RPBE on r2SCAN+rVV10 geometries run on single Sr atom on freestanding 1T-PtS₂ monolayer with two S vacancies at nearest sites on opposite faces (remark: not checked against measurements; the empty opening is metastable) finished: through-plane migration barrier across the sheet from the landing site = 2.55 eV
r2SCAN+rVV10 run on C/1H-WS₂ (one C atom, pristine free-standing monolayer) (remark: r2SCAN+rVV10 missed the one such barrier measured; a trap on the path costs more to leave; the top is a crossing of two spin states, not a saddle) finished: through-sheet diffusion barrier measured from the landing position = 0.97 eV
HSE06+rVV10 on r2SCAN+rVV10 geometries run on Zr adatom on free-standing single-layer 1T-PtSe₂ with a V_Pt monovacancy (remark: not checked against measurements; may not be converged; the atom pulls one of the sheet's from its place; from below, a trap on the path costs more to leave; leaving the opening costs more) finished: through-layer migration barrier for an atom landing on the upper face, relative to its landing site = 6.27 eV, energy barrier for penetration through the sheet from below, measured from the landing site = 0.72 eV
RPBE on r2SCAN+rVV10 geometries run on single Sc atom on freestanding monolayer 1H-WS₂ with one W and its six coordinating S atoms removed (remark: not checked against measurements; the empty opening is metastable; assumes that the spin changes freely; leaving the opening costs more) finished: through-plane migration barrier across the sheet from the landing site = 0.32 eV